Q: What does PBEsol (partly with r2SCAN force constants) + T-matrix and Boltzmann transport give for Mn on C's site in 3C-SiC [F-43m] (charge +1, 2 unpaired electrons, Mn relaxed off the site, like an interstitial beside a vacancy, no free-carrier scattering, 1e20 defects/cm³) (remark: the same calculation in r2SCAN missed its lab check on dopants that give free carriers; the defect's scattering is probably a little low; leaves out scattering by the defect's spin or reorientation; may not be converged in the phonon mesh; from a small supercell, whose images affect the defect strongly)?
A: The lattice thermal conductivity at 200 K is 229 W/(m K), the lattice thermal conductivity at 400 K is 131 W/(m K) and the lattice thermal conductivity at 600 K is 96.3 W/(m K).